First-principles data

r2SCAN meta-GGA predicts that tetragonal Bi2O6RuV (P4/mmm, #123) (remark: doubtful) has a volume per atom of 12 Å3/atom.
rev-vdW-DF2 gives monoclinic Ge3O4Sn (Pm, #6) a volume per atom of 17 Å3/atom.
PBE+D3(BJ) gives trigonal NbSSe (P-3m1, #164) a volume per atom of 20 Å3/atom.
DFT (PBE) predicts that orthorhombic F8PbSr3 (Cmmm, #65) has a volume per atom of 17 Å3/atom.